Task: estimate the DFT (r2SCAN) result for an additional iridium atom in an amorphous Si-rich SiN:H matrix with 13 atomic percent hydrogen (charge state +3, averaged over the lowest-energy site in each cell) (remark: this method missed its lab check; the glass is a bond-switching model).
Answer: nearest-neighbour distance from Ir 1.94 angstrom

Task: estimate the DFT (PBEsol) result for substitutional Ir on the W site at the 1/2⟨111⟩ 71° mixed dislocation in wolfram (W) [Im-3m] (dislocation with b = 1/2⟨111⟩ lying along ⟨111⟩ in the (110) slip plane, defect–image distance 8.2 Å along the line).
Answer: nearest-neighbor distance of Ir in the bulk 2.75 angstrom and q_Löwdin(Ir), bulk 0.31 e

Q: What does DFT (r2SCAN) give for an extra Ir atom in amorphous Si4O5N2 (charge +3, mean over cells' lowest sites) (remark: this method missed its lab check; a learned potential made the glass)?
A: The nearest-neighbour distance from Ir is 1.86 angstrom.